Calculated properties

Compound	Case	Method	Remark	Net spin moment (charge +2) [μB]	Net spin moment (charge 0) [μB]	Net spin moment (charge -1) [μB]
GaP (gallium(III) phosphide)	silicon-vacancy pair (Si_Ga–V_P)	HSE06	Si_Ga–v_P can rearrange into a lower defect	0	0	1